Computed values

crystal	symmetry	theory	result
CaYF5	C2/c	DFT (r2SCAN)	electrons per atom (filled shells, Y 4d) 1.0; band centre from the valence band top (filled shells, Y 4d) -2.33 eV; electrons per atom (filled shells, F 2p) 5.7; band centre from the valence band top (filled shells, F 2p) -1.44 eV
tetragonal LaInGe$_2$	P4/mmm, No. 123	DFT (r2SCAN)	electrons per atom (filled shells, In 5p) 1.6; band centre from the Fermi level (filled shells, In 5p) -3.49 eV; electrons per atom (filled shells, Ge 4s) 1.5; band centre from the Fermi level (filled shells, Ge 4s) -7.96 eV; electrons per atom (filled shells, Ge 4p) 2.5; band centre from the Fermi level (filled shells, Ge 4p) -2.46 eV
Ag6InGa2	P-1	DFT (r2SCAN)	electrons per atom (filled shells, Ga 4s) 1.4; band centre from the Fermi level (filled shells, Ga 4s) -6.47 eV; electrons per atom (filled shells, Ga 4p) 2.5; band centre from the Fermi level (filled shells, Ga 4p) -3.44 eV
monoclinic AgTeO$_2$F	P2$_1$/m, No. 11	r²SCAN+rVV10	electrons per atom (filled shells, Ag 4d) 9.9; band centre from the valence band top (filled shells, Ag 4d) -1.25 eV; electrons per atom (filled shells, Te 5s) 1.4; band centre from the valence band top (filled shells, Te 5s) -9.19 eV; electrons per atom (filled shells, Te 5p) 1.9; band centre from the valence band top (filled shells, Te 5p) -5.28 eV